Simulation summary

| formula | space group | functional | formation enthalpy [eV atom⁻¹] | observed |
|---|---|---|---|---|
| triclinic Li8Mn3Ge4O15 | P1 | r²SCAN+U | -2.1 | - |
| monoclinic copper magnesium tin sulfide (Cu2MgSnS4) | Pm | r²SCAN+rVV10 | -0.7 | - |
| monoclinic Ga3P4 | C2 | r²SCAN+rVV10 | -0.4 | - |
| CaAlO2 | P21/c | r²SCAN | -2.9 | - |
| orthorhombic iridium oxide (IrO2) | Pnma | r²SCAN | -0.8 | IrO2 (P42/mnm): formation enthalpy -242.7 kJ/mol (298.15 K) |
| triclinic Mn4Ga5Al4Si2 | P-1 | r²SCAN | -0.1 | - |
| cubic Si17As12 | F-43m | HSE | 0.1 | - |
| BaSc2Sn3 | C2/m | r²SCAN | -0.7 | - |
| Pd9Te | Cmmm | r²SCAN | -0.1 | - |
| hexagonal Ni3Mo5N8 | P63/mmc | r²SCAN | -0.3 | - |
| orthorhombic Ni2CoMoO6 | Cmmm | r²SCAN+U | -1.3 | - |
| orthorhombic germanium disulfide (GeS2) | Pmc21 | r²SCAN+rVV10 | -0.4 | GeS2 (phase not stated): formation enthalpy -125.4 kJ/mol (298 K) |
| cubic potassium hexafluoroaluminate | - | r²SCAN | -3.4 | K3AlF6 (I41/a): formation enthalpy -795 kcal/mol (298 K) |
| monoclinic Co2RuSb4 | P21/c | r²SCAN+rVV10 | -0.1 | - |
| tetragonal V2NiIn5 | P4/mbm | LDA | 0.0 | - |
| orthorhombic MnAuNbS4 | I222 | HSE06+D3 | -0.7 | - |